Calculated properties

## low-density non-crystalline InGaZnO4 (mass density 5.53 g/cm³), O atom (bonded to 2 In and 1 Zn; 3.57 Å from the defect) at an O vacancy holding two H (charge +2; as one H on metal and a hydroxyl; the missing O was bonded to 1 In and 2 Ga; nearest metals Ga at 1.7 Å, In at 2.2 Å, Ga at 2.5 Å, Zn at 3.0 Å and Ga at 3.5 Å)
HSE06 on r²SCAN geometries results
remark: such values missed their lab check; a learned potential made the glass
¹⁷O C_Q: 6.04 MHz